Crystal; System; Method; Remark; Ground-state intrinsic atomic orbital (IAO) charge on the phosphorus atom [e]
HfO2/SiO2 on Si0.75Ge0.25(001) strained to Si; "added P atom (bonded to 1 Si at 2.33 Å and 2 Ge at 2.35 Å; 0.5 Å into the Si0.75Ge0.25 from the Si0.75Ge0.25/SiO2 interface at the channel's lower face) at a Si dangling bond (backed by two Ge and one Si) with P in place of the Si (charge 0; 0.5 Å into the Si0.75Ge0.25 from the Si0.75Ge0.25/SiO2 interface at the channel's lower face) in a stack"; HSE06; "one small model of the interface; the alloy is an ordered stand-in"; -0.24
SiO2 on Si(001); "added P atom (bonded to 3 Si at 2.29 to 2.31 Å; 0.6 Å into the Si from the interface) at a Si dangling bond (backed by three Si, a model of the Pb1 centre) with P in place of the Si (charge 0; 0.6 Å into the Si from the interface) in a stack"; HSE06; one small model of the interface; -0.34